At the harmonic transition-state theory on rev-vdW-DF2 level, CH3C(CH2)O(a) → CH3CO(a) + CH2(a) on the copper (111) surface (remark: this method missed its lab check on barriers) shows a log10 of the forward rate constant in s⁻¹ at 200 °C of -3.1, a log10 of the forward rate constant in s⁻¹ at 300 °C of -0.3, a log10 of the forward rate constant in s⁻¹ at 400 °C of 1.7 and a log10 of the backward rate constant in site⁻¹ s⁻¹ at 300 °C and unit coverages of 10.9.